RuCo (space group C2/m, monoclinic) (+2.25% uniaxial strain along [010]) was studied in PBEsol, where its density of states within about 0.2 eV of the Fermi level equals 1.301 states/eV per atom, its mean Fermi velocity equals 3.012 10⁵ m/s, its spin polarisation near the Fermi level equals 6.28 % and its largest spin moment on one atom equals 1.002 μB. Within rSCAN, HfMoSeTe$_3$ (space group P3m1, trigonal) is found to have a density of states within about 0.2 eV of the Fermi level of 0.216 states/eV per atom. Within LDA, MoReTe$_4$ (space group P-6m2, hexagonal) is found to have a density of states within about 0.2 eV of the Fermi level of 0.678 states/eV per atom and a largest spin moment on one atom of 0.027 μB. IrSi (space group P2$_1$3, cubic) (on the lattice of CoSi) was studied in PBE, where its density of states within about 0.2 eV of the Fermi level equals 0.066 states/eV per atom. Pd$_2$Au (space group Cmcm, orthorhombic) (at 8 GPa) was studied in r2SCAN+rVV10, where its density of states within about 0.2 eV of the Fermi level equals 1.097 states/eV per atom. Within PBEsol, zincblende FeN (space group F-43m, cubic) is found to have a density of states within about 0.2 eV of the Fermi level of 0.644 states/eV per atom and a mean Fermi velocity of 3.715 10⁵ m/s. alpha-Gd was studied in PBEsol (remark: doubtful), where its density of states within about 0.2 eV of the Fermi level equals 1.754 states/eV per atom and its spin polarisation near the Fermi level equals -30.20 %. Within PBEsol, Ti2CuAl (space group Cmmm) (+2.4% uniaxial strain along [100]) is found to have a density of states within about 0.2 eV of the Fermi level of 1.082 states/eV per atom, a mean Fermi velocity of 2.867 10⁵ m/s, an energy relative to the unstrained cell of 1.776 meV/atom and a uniaxial stress, positive in tension of 1.749 GPa. Ta$_3$MoC$_4$ (space group Pm-3m, cubic) was studied in LDA, where its density of states within about 0.2 eV of the Fermi level equals 0.413 states/eV per atom. SnGeS$_4$ (space group Cmmm, orthorhombic) was studied in r2SCAN, where its density of states within about 0.2 eV of the Fermi level equals 0.099 states/eV per atom. Within PBEsol, Re2SSeTe2 (space group P3m1) (on the lattice of W2SSeTe2) is found to have a density of states within about 0.2 eV of the Fermi level of 0.941 states/eV per atom and a largest spin moment on one atom of 0.000 μB. Within LDA (VWN), TaSn (space group P6$_3$/mmc, hexagonal) is found to have a density of states within about 0.2 eV of the Fermi level of 1.139 states/eV per atom and a mean Fermi velocity of 2.960 10⁵ m/s.